Task: estimate the ωB97M-V/SMD//B3LYP-D4 with no outer waters result for the monocation [Ni(C2H2N3)(C2H3N3)(H2O)4]⁺ in water solution (octahedral, triplet, ligand bound by 2 ring N, protonated at ring N; ligand, in any protonation state: 1,2,4-triazole).
Answer: lowest Wiberg bond order from Ni to the ligand's ring N 0.22, highest Wiberg bond order from Ni to the ligand's ring N 0.25, minimum Ni–water Wiberg bond order 0.14 and maximum nickel–water bond order (Wiberg) 0.15